Formula, Symmetry, Method, Net magnetic moment [μB per atom]
MnGeN2, "P-4m2, tetragonal", DFT-PBEsol, 0.0
B1 CdTe, -, DFT (r2SCAN), 0.0
Zn2GaSe2, "Pmm2, orthorhombic", r²SCAN+rVV10, 0.0
Ba2PbWO6, "P2_1/c, monoclinic", DFT (r2SCAN), 0.0